[AM05] ordered Mg0.5Hg0.5Te [I-42d, no. 122]: formation energy from the elements = -0.47 eV atom⁻¹